## AlB5N5Sb [Cm, #8]
PBE+D3(BJ) results
V/N: 13.4 Å³ per atom

## Zr2S3Se [P3m1]
HSE06 hybrid DFT results
calculated electronic band gap: 1.06 eV

## cubic PbRbI3
DFT (PBE) results
V/N: 52.3 Å³ per atom

## GaInSe2, two-dimensional crystal, uniaxial strain of -1.6% in the sheet plane, transverse to the shortest primitive vector
SCAN results
calculated electronic band gap: 1.82 eV

## ZrHf2SiO8 [Amm2, #38]
DFT (PBE) results
formation energy per atom: -3.07 eV per atom

## Sc3C2F [P-3m1, #164], P-3m1 atomic arrangement with 17% mixed pairs
DFT-LDA results
remark: doubtful: it includes the strain energy of another functional's geometry
formation energy per atom: -1.11 eV per atom

## CoBiVO5 [P-1]
PBE+U results
V/N: 14.3 Å³ per atom

## AlSc2Y2N5 [I4/mmm, #139]
PET-OMAD-S (machine-learned potential) results
Voigt–Reuss–Hill shear modulus: 136.7 GPa
Hill Young's modulus EH: 326.3 GPa
C11: 367.0 GPa
C12: 60.79 GPa
C13: 87.13 GPa
C33: 395.3 GPa

## ReMo2ZrS8 [P3m1, #156], ε_biax = +2.4% in the (0001) plane
optB88-vdW results
remark: doubtful
DOS within ~0.4 eV of EF: 0.275 states/eV per atom

## CdPbSSe [P-6m2, #187]
DFT-LDA results
formation energy per atom: -0.32 eV per atom

## Ni7FeMn6 [P4/mmm, #123]
SevenNet-0 (machine-learned potential) results
remark: doubtful: it relaxed to a cell whose proportions differ from the given one's by over 8%
V/N: 12.2 Å³ per atom

## Ru2Pt2GeSi3 [Pm, #6]
WC results
V/N: 14.5 Å³ per atom